Mn11FeP12O48 [Pm] / r2SCAN+U / enthalpy of formation: -2.31 eV per atom